With HSE06, we obtain for rhombohedral LiLuS2 (#166) (-4.5% (0001) biaxial strain, out-of-plane dimension fixed) an electron effective mass of 0.37 m_e. With PBEsol, we obtain for tetragonal MnFe2Ni (#123) (+1.6% isotropic strain within the (001) plane) (remark: doubtful) a magnetic moment of 0.76 μB/atom.